Simulation summary

1. Sb3AsS6 (Pmc21), temperature: 300, carriers: electrons, doping: 19: phonons at Γ and the response to a field (r²SCAN+rVV10) low-frequency dielectric constant used as input to AMSET 79.3, effective energy of the polar optical phonons 24 meV